Calculated properties

formula  case  method  remark  migration barrier over 10 Å from the lowest-energy site [eV]
an extra Co atom in hydrogenated amorphous silicon carbonitride (SiCN:H) with 21% H  charge 0, mean over cells  r2SCAN  not checked against measurements; the glass is a bond-switching model; the guest binds to a flaw of the glass in some cells; charge or spin leaves the guest in some cells; an electronic state is unsure  2.52
interstitially incorporated Mg in amorphous La2O3  charge q = +2, average of all cells  r2SCAN  not checked against measurements; a learned potential made the glass; may be too low, as a lower state was found; a lower path may be missing  3.12
an extra Sn atom in porous organosilicate glass (SiCOH) with two methyl groups to three Si  charge 0, mean over cells  PBEsol on r2SCAN geometries  not checked against measurements; the glass is a bond-switching model  1.91
interstitially incorporated Ni in amorphous AlN  charge q = +1, average of all cells  HSE06 on r2SCAN geometries  not checked against measurements; a learned potential made the glass; a lower path may be missing  2.55
interstitially incorporated Rh in amorphous Ge2As3Se5  charge q = 0, average of all cells  HSE06 on r2SCAN geometries  not checked against measurements; a learned potential made the glass; charge or spin leaves the guest in some cells; the guest binds to a flaw of the glass in some cells; the glass settles at the lowest site, which raises the barrier  1.62